compound; symmetry; system; functional; remark; result
NbCo2Pt; Fm-3m; -; hybrid DFT (HSE06); -; E_form -0.45 eV/atom
CuRb₂KO₂; I4/mmm, no. 139; -; hybrid DFT (HSE06); doubtful; hole effective mass (harmonic mean over directions) 2.463 m₀
tetragonal IrV; -; +0.5% biaxial strain in the (100) plane; hybrid DFT (HSE06); -; lowest zone-center optical phonon frequency (negative if imaginary) 173.4 1/cm
SnTiTe₄; P3m1, no. 156; -; r2SCAN+rVV10; without LO-TO splitting; highest optical phonon frequency at Γ 236 1/cm
Sn₅Ge₄C₃; P3m1, no. 156; -; DFT (PBEsol); -; DOS within ~0.4 eV of EF 0.382 states/eV per atom
B4N3As; P3m1; +2.4% biaxial strain in the (0001) plane; DFT (PBEsol); doubtful; electron-phonon coupling parameter 0.656
MnLaSbO₆; P312, no. 149; -2% biaxial strain in the (10-10) plane; hybrid DFT (HSE06); -; volume per atom 12.8 Å³/atom
Sn₂Li₂CaSr; P3̄m1, no. 164; -; PET-OMAD-S (machine-learned potential); -; "shear modulus (VRH average) 19.94 GPa; Young's modulus (Voigt–Reuss–Hill average) 49.12 GPa; Poisson's ratio (Voigt–Reuss–Hill average) 0.231; polycrystalline longitudinal sound velocity 3.764 km s⁻¹; transverse wave speed cT in a polycrystalline solid 2.225 km s⁻¹; θD from elastic constants 247.6 K"
TiHfSe₆; Pm, no. 6; -; DFT (r2SCAN); doubtful: it includes the strain energy of another functional's geometry; E_form -1.05 eV/atom
Au₅Ta; Cmmm, no. 65; -; DFT (r2SCAN); -; E_form 0.07 eV/atom
RuYPO; P4/nmm, no. 129; -; DFT (PBEsol); without LO-TO splitting; highest optical phonon frequency at Γ 496 1/cm
LiNa₃O₂; P4̄m2, no. 115; -; DFT (PBEsol); -; calculated bandgap 2.39 eV
PbN₃Cl; P2₁/m, no. 11; +1.6% uniaxial strain along [001]; DFT (r2SCAN); -; "distance from chlorine to the furthest atom in its first coordination sphere 3.547 Å; mean lateral strain ε_lat -0.485 %"
Pd₂KP₂; I4/mmm, no. 139; -; DFT (r2SCAN); -; ρ0 × λ (∥ c) 226.6 10⁻¹⁶ Ω m²
GeBi2Se4; R-3m; at 1.5 GPa; GFN1-xTB (tight binding); -; volume per atom 23.3 Å³/atom
Mo3S4Se2; Cm; on the lattice of Hf3S4Se2; r2SCAN+rVV10; doubtful; largest local magnetic moment (spin contribution) 1.175 μ_B
GaInPSb; P2₁/m, no. 11; -; DFT (PBEsol); -; volume per atom 22.6 Å³/atom
NiReNb₁₀; I4/mmm, no. 139; -; MACE-MPA-0 (machine-learned potential); without LO-TO splitting; highest optical phonon frequency at Γ 231 1/cm
Cu₂Sc₂C; R3̄m, no. 166; on the lattice of Sc2Ag2C; DFT (r2SCAN); -; ρ0 × λ (∥ c) 47.78 10⁻¹⁶ Ω m²
LiNaGa2S4; I-4; -; hybrid DFT (HSE06); doubtful: two programs disagree under PBEsol; "mean distance to the closest neighbouring atom 2.363 Å; unit-cell parameter c 9.879 Å; mean Ga–neighbor distance (4 nearest neighbors) 2.287 Å"
HgZn₄STe₄; R3m, no. 160; -; DFT (PBEsol); -; volume per atom 27.3 Å³/atom
CoNi3Cu2; P2/m; -; DFT (PBEsol); -; E_form 0.05 eV/atom
Cu₂NaPSe₂S₂; Fmm2, no. 42; -; DFT (r2SCAN); doubtful; hole effective mass (harmonic mean over directions) 0.691 m₀
Mo₃W₂Ta₄; P3̄m1, no. 164; -; EAM (force field); -; "c44 93.91 GPa; Poisson's ratio (Voigt–Reuss–Hill average) 0.312; polycrystalline longitudinal sound velocity 4.889 km s⁻¹; transverse wave speed cT in a polycrystalline solid 2.555 km s⁻¹; θD from elastic constants 333.3 K"